| Formula | Case | Functional | Vertical displacement of Al(OH) at 6.62 fs [angstrom] | Vertical displacement of Al(OH) at 13.56 fs [angstrom] | Vertical displacement of Al(OH) at 23.37 fs [angstrom] | Vertical displacement of Al(OH) at 35.37 fs [angstrom] | Vertical displacement of Al(OH) at 54.87 fs [angstrom] | Vertical displacement of Al(OH) at 80.32 fs [angstrom] |
|---|---|---|---|---|---|---|---|---|
| hydroxylated α-Al2O3(0001), with 5.1 terminal OH and 5.1 bridging OH per nm² | recoil ejection of Al(OH) from the surface, T = 0 K, supercell area 1.37 nm², one trajectory following a 14.98 eV outward normal recoil of the whole Al(OH) species, with its Al atom 2.31 Å deeper than the topmost atom and 3 Al–O bonds to the surface | r2SCAN molecular dynamics | 0.52 | 1.01 | 1.55 | 2.01 | 2.53 | 3.02 |